OH-terminated amorphous HfO₂ (6.7 OH nm⁻²), butyl(dimethylamino)dimethylsilane adsorbed, 1.19 nm² periodic slab, gas held at 10 Pa by transition-state theory on ωB97M-V//r2SCAN+rVV10 (remark: not checked against measurements; crowded by its periodic images; one patch of a glass that a learned potential made) → log10 of the fractional coverage of physisorbed or chemisorbed intact molecules in equilibrium with the gas at 250 °C, not counting reactions -1.9
zinc-blende SiGe [F-43m], vacancy of Si, an ordered alloy, charge -3, spin 1/2, about C2v symmetry, nucleus: Si with 4 Ge at 2.40 to 2.42 Å, 6.32 Å from the atom with the most spin, mean of 2 alike by DFT-HSE06 (remark: the isotropic part lacks core polarization) → ²⁹Si HFC Axx (principal value of smallest magnitude) -9.18 MHz, ²⁹Si principal hyperfine coupling constant (intermediate in magnitude) -9.52 MHz, ²⁹Si HF tensor principal value Aii (largest in magnitude) -15.9 MHz